- rhombohedral Bi₃Zn₂Ta₃O₁₄ (112̄0) surface (R3̄m): DFT-r2SCAN surface energy 0.80 J/m²
- Mg3CdO4 (Pmmm): DFT-r2SCAN magnetic moment 0.00 μB per atom
- TaW5Si2 (Pmma), (001) surface: DFT-r2SCAN surface energy 1.96 J/m²
- tetragonal In₂SnBi (P4mm): r2SCAN+rVV10 formation energy 0.10 eV per atom
- cubic Ca₆MgCu₂₂ (Fm3̄m): BEEF-vdW density 5.65 g/cm³, energy above competing phases 18 meV/atom, states at Fermi level 0.39 per eV per atom
- orthorhombic Sr₅Ga₆O₁₄ (Cmc2₁): DFT-HSE06 calculated band gap 4.72 eV
- trigonal Gd₂RuO₆ (P3̄), neutral missing O atom (v_O), O-rich regime: DFT-r2SCAN formation energy 0.79 eV
- V2WO8 (P-3m1): r2SCAN+U density 4.38 g/cm³, energy above competing phases 45 meV/atom
- Mg7AlO7 (P4/mmm): DFT-r2SCAN density 3.45 g/cm³, energy above competing phases 111 meV/atom, cohesive energy 5.03 eV/atom, states at Fermi level 0.03 per eV per atom
- rhombohedral Ca₃Pb₃Bi₆Te₁₆ (R3̄m): r2SCAN+rVV10 volume 34.2 Å³ per atom
- rhombohedral MgAl₂N₂ (R3̄m): DFT-r2SCAN shear modulus 96 GPa, Young's modulus 238 GPa
- orthorhombic Pt₄In₃Ga (Pmm2): DFT (LDA) magnetic moment 0.00 μB per atom
- tetragonal SmMgGe (I4/mmm): DFT-r2SCAN (remark: 4f moments left out) magnetic moment 0.00 μB per atom
- hexagonal GaMo₃Te₃ (P6₃/m): r2SCAN+rVV10 formation energy -0.21 eV per atom
- triclinic La₁₂AgIr₅O₃₆ (P1̄): DFT-HSE06 calculated band gap 0.00 eV
- orthorhombic CsY₂CuSe₄ (Cmcm): an optimally tuned hybrid with spin-orbit coupling calculated band gap 2.30 eV
- hexagonal IrPt₃Si₂ (101̄1) surface (P6̄2m): DFT-r2SCAN (remark: perhaps lowered by a distortion) surface energy 1.47 J/m²
- monoclinic Ni₄Sn₃Sb₉ (Cm): DFT-r2SCAN shear modulus 43 GPa, Young's modulus 109 GPa
- KB3C2N2 (P-6): r2SCAN+rVV10 formation energy -0.79 eV per atom
- CdI2-type SiS₂: HSE06+D3 calculated least direct gap 2.89 eV, density 2.97 g/cm³, energy above competing phases 39 meV/atom; vs experiment: SiS2 (Ibam): density = 2020 kg/m³ (298 K)
- YFe11Si (Imm2): DFT-r2SCAN calculated band gap 0.00 eV
- tetragonal TaTe₄ (P4/ncc): r2SCAN+rVV10, harmonic lowest optical phonon at Γ (negative if imaginary) by r2SCAN 23 cm⁻¹, highest phonon at Γ without the LO shift by r2SCAN 185 cm⁻¹, lowest phonon among the waves that double the cell (negative if imaginary) by r2SCAN 12 cm⁻¹, most imaginary phonon (negative, or 0 if there is none) by r2SCAN 0 cm⁻¹, top of the phonon spectrum by r2SCAN 187 cm⁻¹, mean phonon frequency by r2SCAN 116 cm⁻¹
- tetragonal Na₂NdPd₂ (P4/mbm): DFT-r2SCAN (remark: 4f moments left out) magnetic moment 0.00 μB per atom
- rhombohedral Zr₁₀C₅As₆ (R3̄m): DFT-r2SCAN volume 16.8 Å³ per atom
- tetragonal BaSrCuGaO₃Se (P4/nmm): r2SCAN+rVV10 density 6.37 g/cm³, energy above competing phases 10 meV/atom, cohesive energy 5.02 eV/atom
- orthorhombic TaVCo (Amm2): DFT-r2SCAN energy of the cheapest swap of two unlike atoms -0.19 eV
- KCa2Ta3O10 (P-1): DFT-r2SCAN elongation of the equilibrium shape 1.04, flatness of the equilibrium shape 2.99, share of the equilibrium shape on its main form of face 61 %, mean surface energy of the equilibrium shape 0.63 J/m², formation energy of a 5 nm particle -3.090 eV per atom, sphericity of the equilibrium shape 0.72
- triclinic PtSnSbS₄Cl₃ (P1̄): r2SCAN+rVV10 formation energy -0.72 eV per atom
- Tm2Hf2O7 (P1): DFT-HSE06 electronic permittivity 3.95, lowest optical vibration at Γ 77 cm⁻¹, highest vibration at Γ, with the longitudinal shift 788 cm⁻¹
- tetragonal Sr₃HfO₅ (P4/mbm): r2SCAN+rVV10 volume 15.7 Å³ per atom
- orthorhombic TbNi₂P (Pnma): DFT-r2SCAN density 8.82 g/cm³, energy above competing phases 147 meV/atom, states at Fermi level 0.34 per eV per atom
- cubic Sr₃Sc₂Si₃O₁₂ (Ia3̄d): DFT-HSE06 calculated band gap 5.52 eV